According to DFT-PBEsol, PbCdCs₂F₆ in R3̄m (superlattice period 2 + 2) has an average electron effective mass of 0.54 mₑ.
According to DFT (LDA), CdHgZn2S2Se2 in P3m1 (1 + 1 superlattice) has an average electron effective mass of 0.06 mₑ.
At the DFT (LDA) level, ordered W₀.₅Mo₀.₅STe₀.₅Se₀.₅ in P3m1 (superlattice period 1 + 1) shows an average electron effective mass of 0.52 mₑ.
According to vdW-DF-cx, Zn₃SSeTe in Cm has an average electron effective mass of 0.11 mₑ.
According to SCAN, ordered Sn₀.₂₅Ge₀.₇₅Te₀.₅Se₀.₅ in Pm has an average electron effective mass of 0.20 mₑ.
At the RPBE level, Al₂B₂N₂AsP in P3m1 (superlattice period 3 + 3) shows an average electron effective mass of 0.28 mₑ.
At the PW91 level, ordered InAl₀.₅Ga₀.₅O₃ in R3 (superlattice period 1 + 1) shows an average electron effective mass of 0.22 mₑ.
According to AM05, ordered Ta₀.₅Nb₀.₅O₂F in P4/mmm (superlattice period 1 + 1) (remark: doubtful) has an average electron effective mass of 0.52 mₑ.
At the DFT-r2SCAN level, ordered Zr₀.₅Ti₀.₅SiN₂O in P1 (superlattice period 1 + 1) shows an average electron effective mass of 2.62 mₑ.
At the RPBE level, Bi2ScAlO6 in R3 (1 + 1 superlattice) shows an average electron effective mass of 0.56 mₑ.
According to PBE+rVV10L, Al₂AsPS₄Se₄ in P4̄ (superlattice period 2 + 2) has an average electron effective mass of 1.03 mₑ.
At the DFT-PBE level, ordered Ba₀.₅Sr₀.₅Te₀.₂₅Se₀.₇₅ in P4/mmm (superlattice period 1 + 1) shows an average electron effective mass of 0.39 mₑ.
According to DFT-r2SCAN, ordered ScTa₀.₅Nb₀.₅O₄ in Cmmm (superlattice period 1 + 1) has an average electron effective mass of 0.97 mₑ.
At the BLYP level, LuCsS₂ in R3̄m shows an average electron effective mass of 0.49 mₑ.
According to DFT-PBEsol, Cs2Na2TeS in P4mm (1 + 1 superlattice) has an average electron effective mass of 0.24 mₑ.
At the DFT-PBEsol level, SrSeS in Cmmm (1 + 1 superlattice) shows an average electron effective mass of 0.67 mₑ.